{"formula": "Ti2Nb2WRu3", "sg": "P4mm, #99", "case": "P4mm order with 33% unlike pairs", "xc": "r2SCAN+rVV10", "remark": "doubtful: it includes the strain energy of another functional's geometry", "energy per atom referenced to the P4mm-ordered phase with 17% unlike pairs [meV/atom]": -12.43}